DFT results

Within r2SCAN, a dangling Si bond with mixed Si2O back-bonding and added F, near the interface of Hf0.5Zr0.5O2/SiO2 on Si(001) (depth 0.5 Å in the Si, lower (001) face against SiO2, interface 4) (remark: one site in one model; shallow levels aren't counted; a lower structure may be missing) is found to have a stable charge state throughout the Si band gap of 0.00 e.
Sb_Si near the interface of SiO2 with the polar (0001) and (000-1) faces of 4H-SiC (1.3 Å into the 4H-SiC from interface 2, the C face, (000-1), of 4H-SiC against SiO2, at a site bonded to 4 C, Fermi level at the VBM of 4H-SiC, against rhombohedral Sb and Si) was studied in r2SCAN (remark: one site in one model; includes a wider rearrangement of the stack; not converged with the cell's size; not checked against measurements), where its E_form(q = -1) equals 6.04 eV.
A free-standing 1.19 nm thick (111) film of Au [Fm-3m, no. 225] (5 layers of atoms, upper face decorated with ordered chlorine adatoms (6.8 nm⁻²), J ∥ [10-1], T = 300 K) was studied in PBEsol on rescaled r²SCAN geometries (remark: not checked against measurements; the adsorbed atoms are so close that they probably repel and overlap), where its width-normalised Sharvin conductance GSh/W equals 10.8 G₀/nm, its ballistic conductance per unit cross-sectional area equals 0.711 ×10¹⁵ S/m², its area-normalized ballistic conductance relative to bulk equals 0.774, its bulk-normalized conductivity (CRTA, same τ as bulk) equals 0.529 and its ballistic conductance normalised by that of the bare film for the same transport direction equals 0.759.
a single adatom of Sb at a step of type A (square microfacet) on Pt(111) was studied in PBEsol, where its relative energy of the lower-edge step site (terrace = 0) equals -0.806 eV.
the reaction Ir(cod)(Cp)* + O* → Ir(Cp)* + cyclo[CH(O)CH2CH2CHCHCH2CH2CH]* on Ir(211) (cod: 1,5-cyclooctadiene) was studied in RPBE//rev-vdW-DF2 (remark: this method puts whole depositions too far uphill; an adsorbate's ring lies on the surface, and has nearly left its metal), where its reaction energy at infinite separation of the adsorbed species equals -0.75 eV.
Within HSE06 ΔSCF on r²SCAN+rVV10 geometries, a surface Al atom (bonded to F and 3 N; 1.7 Å below the adsorbate-free surface's top heavy atom) beside reacted SiH2Cl2 (split into ClH2Si (on Al and F) and Cl (on Al)) on AlN(0001), with three F for every four top Al atoms (coverage 1.00 per nm²) (remark: its lab check passed, but had no case like this; the slab has an unscreened polarization field; the slab's own field lowers the top's lines by roughly 0.55 eV against the substrate's; other products may be lower) is found to have a ΔBE(Al 2p3/2) vs. the substrate peak of -0.31 eV.
The reaction C2H5* + H* → C2H6(g) (recombinative desorption) at two top atoms that face each other across a trough (Al-C2H5 and Sb-H) on otherwise adsorbate-free AlSb(110) surface (1.61 nm² supercell) was studied in RPBE//r²SCAN+rVV10 (remark: not checked against measurements), where its reaction energy to the separated products equals -1.06 eV, its E_rxn, adsorbed final state, no desorption equals -0.88 eV and its desorption energy of the gaseous product equals -0.17 eV.
a ferroelectric Pca2_1 ZrO2(111) film sandwiched between Re(0001) electrodes under short-circuit conditions (hcp rhenium constrained to the film's in-plane cell, film 6 cationic layers thick, one domain, sharp interfaces, polarization defined against the cubic fluorite parent) was studied in PBEsol on r²SCAN+rVV10 geometries (remark: the same calculation in HSE06 missed its lab check), where its electron barrier Φe at the interface with negative bound polarization charge equals 1.17 eV, its n-type Schottky barrier with polarisation pointing towards the interface equals 0.99 eV, its hole Schottky barrier height with polarization pointing away from the interface equals 2.65 eV and its Schottky barrier for holes ΦBp (P toward the contact) equals 2.83 eV.
Ti_Hf in hafnon (HfSiO4) (charge -2, spin 1, about Cs symmetry, nucleus: Ti with 8 O at 2.12 to 2.71 Å, part of the defect and with the most spin) was studied in DD-PBE0 on HSE06 geometries (remark: transition-metal guests' couplings missed their lab check; the orbital term is left out, and may be large), where its A_dip(⁴⁷Ti) (A∥ = A_iso + 2A_dip) equals -4.75 MHz.
the reaction 1/2 [ScCl3]2(g) + 5/6 Si3H8(g) → ScSi(s) + 3/2 SiCl2(g) + 10/3 H2(g) was studied in optB88-vdW//rev-vdW-DF2 (remark: this method missed its lab check, putting depositions too far uphill), where its ΔEel for the reaction equals 3.19 eV, its reaction free energy at 200 °C with each gas at 1 bar equals 1.13 eV, its reaction free energy at 300 °C with each gas at 1 bar equals 0.75 eV and its reaction free energy at 400 °C with each gas at 1 bar equals 0.36 eV.
An O atom (bonded to 2 In, 1 Ga and 1 Zn; 3.23 Å from the defect) at interstitial H (charge -1; as H on metal; nearest metals In at 1.8 Å, In at 1.9 Å, Zn at 2.8 Å, Ga at 2.9 Å and Zn at 3.2 Å) in amorphous In-Ga-Zn oxide (In:Ga:Zn = 5:1:3) was studied in HSE06 on r²SCAN geometries (remark: such values missed their lab check; a learned potential made the glass; usually not the lowest form at this charge), where its nuclear quadrupole coupling constant C_Q of ¹⁷O equals 2.44 MHz.
the P21/c monoclinic phase of HfO2 with Ti dopants occupying 12.5% of cation sites (polar-phase (111) in-plane lattice, ε∥ = -2%, this phase in its lowest-energy epitaxial orientation, single quasirandom Hf28Ti4O64 supercell) was studied in PBEsol (remark: not checked against measurements; the monoclinic phase is strongly distorted), where its total energy difference with respect to the Pca2_1 ferroelectric film equals -14.3 meV per formula unit.
a 6-atom Co nanocluster on the clean (10-10) face of wurtzite-type ZnO (lowest-energy structure found, unreacted with the surface) was studied in PBEsol (remark: the same calculation in r2SCAN+rVV10 missed its lab check; a larger cell may hold a lower, longer shape; rests on an intact structure that is metastable against reacting with the surface), where its energy gain per atom on clustering of isolated adatoms (positive if clustering is favorable) equals 1.00 eV, its binding energy of one atom to the rest of the adsorbed cluster, relative to an isolated adatom (positive if bound) equals 1.24 eV, its formation energy per atom with respect to bulk metal equals 1.79 eV, its E_bind per atom, free-atom reference (positive = stable) equals 4.03 eV, its dissociation energy into adsorbed 4-atom and 2-atom clusters equals 2.03 eV and its dissociation energy into adsorbed 3-atom and 3-atom clusters equals 1.77 eV.
a single O adatom on clean NiSi(010) (Pnma setting with b as the shortest axis) was studied in rev-vdW-DF2 (remark: not checked against measurements; probably depends on the cell's size; the thin slab distorts; the surface is metastable, as it has a lower form), where its adsorption energy referenced to the isolated gas-phase atom (negative if bound) equals -6.719 eV.
Within RPBE on rescaled r²SCAN geometries, the Co-N pair (Co on Al's site and interstitial N) in Al [Fm-3m, no. 225] (108-atom host supercell) (remark: not checked against measurements; may not be converged with the k-mesh; only an order of magnitude, with no vibrational entropy) is found to have an equilibrium log₁₀[c_pair/(c1 c2)] in dilute solution at 100 °C (c1 and c2 for unpaired atoms, all concentrations per host atom) of 1.2 and an equilibrium log₁₀[c_pair/(c1 c2)] in dilute solution at 400 °C (c1 and c2 for unpaired atoms, all concentrations per host atom) of 1.1.
An In atom (bonded to 5 O; 2.65 Å from the defect) at interstitial H (charge +1; as a hydroxyl; nearest metals Zn at 2.5 Å, In at 2.7 Å, Zn at 3.0 Å, Zn at 3.1 Å and Ga at 3.4 Å) in low-density non-crystalline InGaZnO4 (mass density 5.24 g/cm³) was studied in LAK on r²SCAN geometries (remark: such values missed their lab check, which had only other elements; a learned potential made the glass; includes a lasting rearrangement of the glass), where its ¹¹⁵In quadrupole coupling C_Q (eQV_zz/h) equals -195 MHz.
An ordered monolayer of the thiol C2H6S (R-SH → RS* + ½ H2, R = ethyl) on bare Rh(111) surface (packing density 4.02 molecules/nm², 1 per supercell) was studied in r²SCAN+rVV10 on rev-vdW-DF2 geometries (remark: this kind of calculation missed its lab check; such changes were mostly too negative), where its work function shift relative to the uncoated surface equals -1.57 eV.
N on O's site next to Nb on Hf's site in monoclinic HfO2 [P21/c] (in its lowest form at each charge) was studied in r2SCAN (remark: the pair may not be bound; not checked against measurements), where its Ω_rel for q = -2 with EF at the valence-band maximum equals 7.0 Å^3 and its V_rel (q = -2, EF = CBM) equals 5.3 Å^3.
the gas-phase dissociation CrO2(OH)(OiPr)⁻ → CrO(OH)(OiPr)⁻ + O was studied in ωB97M-V//ωB97X-D3(BJ) (remark: not checked against measurements; the double hybrid and the other functionals disagree), where its energy of dissociation at 0 K equals 5.09 eV.
Within ωB97X-D3(BJ), gaseous CrO2(OEt)2⁺ (doublet, cation of: diethoxodioxochromium) (remark: the ion is at best metastable) is found to have a zero point energy (ZPE) of 3.968 eV.
Within RPBE on rescaled r²SCAN geometries, S_i in Ni2Si (nickel silicide) [Pnma, no. 62] (p(S2) = 1 bar, compound formation neglected) (remark: not checked against measurements; the small cell strains the interstitial, raising its energy) is found to have a log10 of the sulfur solubility (atoms per host atom) at 100 °C of -54.8, a log10 of the sulfur solubility (atoms per host atom) at 400 °C of -32.8 and a log10 of the sulfur solubility (atoms per host atom) at 800 °C of -22.4.
An In atom (bonded to 6 O; to 5 O without the defect; 3.62 Å from the defect) at an O vacancy (charge +2; the missing O was bonded to 2 In and 2 Zn; nearest metals Zn at 2.0 Å, In at 2.2 Å, Zn at 2.3 Å, In at 2.4 Å and In at 3.6 Å) in amorphous indium zinc oxide with an atomic In:Zn ratio of 2:1 was studied in r2SCAN (remark: not checked against measurements; a learned potential made the glass; includes a lasting rearrangement of the glass; without the cell's charged background, about 0.2 eV higher per unit of positive charge; with the core hole its sign may differ), where its initial-state chemical shift of the In 1s binding energy from its mean in the defect-free film equals 0.08 eV and its In 1s binding energy shift in the initial-state approximation, relative to the same atom without the defect equals 0.16 eV.
Within r²SCAN on r²SCAN+rVV10 geometries, a surface O atom (bonded to 3 Zr, and to Si of the adsorbate; 0.7 Å below the adsorbate-free surface's top heavy atom) beside intact adsorbed SiCl4 on hydroxylated monoclinic ZrO2(-111) surface (4.5 bridging OH/nm²) (at a coverage of 0.75/nm²) (remark: partly dissociated, with a bond stretched by over 18%; a bond of the surface opens) is found to have a Bader effective charge of oxygen in the ground state of -1.50 e and a q_Bader(O) with the core hole (hole charge included) of -0.91 e.
Within r²SCAN+rVV10, the band of the symmetric Mo-Cl stretch of Cl bonded to Mo (mixed with the motion of the slab's own bonds; one mode per cell) at the reacting site before the step O-MoCl4* + H2O → O-MoCl3(OH)* + HCl (earlier: MoCl5 binds at O-H and loses Cl as HCl) on (0001)-oriented α-Al2O3 with a hydroxylated surface (15.3 bridging OH sites/nm²) (1.4 nm² surface cell) is found to have a mean bond distance of the stretching bonds of 2.333 Å and a bond-projected interatomic force constant in Cartesian coordinates of 9.8 eV/Å².